Computed values

- clean Cu(111) surface, reaction Hf(OiPr)4 → C12H27HfO4* + H* (by C-H scission; Hf(OiPr)4 = tetraisopropoxohafnium) at a full inhibitor layer of butanethiol (bound by BuSH → C4H9S* + ½ H2; 6.1 per nm²), less one molecule per cell,, 1.48 nm² cell, gas at 10 Pa: transition-state theory on optB88-vdW//r²SCAN+rVV10 (remark: not checked against measurements; an unconfirmed saddle; with estimated vibrations) log10 k_fwd (k_fwd in s⁻¹, adsorbed reactant) at 250 °C -3.3, decadic logarithm of the reaction probability per incident molecule at 250 °C -12.1
- amorphous Al2O3 film surface with an areal OH density of 7.2/nm², reaction MoCl5 → MoCl4* + Cl* at a full inhibitor layer of octylphosphonic acid (bound by OctPO3H2 → OctPO3H2*; 4.5 per nm²), 1.11 nm² cell, gas at 10 Pa: transition-state theory on HSE06-D3(BJ)//r²SCAN+rVV10 (remark: not checked against measurements; from a constrained structure, not a true saddle; one patch of a glass that a learned potential made; the reference layer relaxed to a lower form; the slab has a lower form; with estimated vibrations) log10 k_fwd (k_fwd in s⁻¹, adsorbed reactant) at 400 °C -26.9
- amorphous SiO2 film surface with an areal OH density of 4.1/nm², reaction O-H* + RuCpEt(CO)2 → O-Ru(C5H5)(CO)2* + C2H6 (RuCpEt(CO)2 = dicarbonyl(cyclopentadienyl)(ethyl)ruthenium) at a full inhibitor layer of bis(dimethylamino)dimethylsilane (bound by SiMe2(NMe2)2 + H* → SiC4H12N* + C2H7N; 2.1 per nm²), 1.45 nm² cell, gas at 10 Pa: transition-state theory on HSE06-D3(BJ)//r²SCAN+rVV10 (remark: not checked against measurements; a structure isn't fully relaxed; from a constrained structure, not a true saddle; one patch of a glass that a learned potential made; the slab has a lower form; with estimated vibrations) log10 k_fwd (k_fwd in s⁻¹, adsorbed reactant) at 250 °C -23.7
- amorphous HfO2 film surface with an areal OH density of 6.7/nm², reaction O-H* + HfCl4 → O-HfCl3* + HCl at a full inhibitor layer of isopropanol (bound by iPrOH + OH* → C3H7O* + H2O; 5.0 per nm²), 1.19 nm² cell, gas at 10 Pa: transition-state theory on rev-vdW-DF2//r²SCAN+rVV10 (remark: not checked against measurements; from a constrained structure, not a true saddle; one patch of a glass that a learned potential made; with estimated vibrations) log10 k_fwd (k_fwd in s⁻¹, adsorbed reactant) at 250 °C -11.1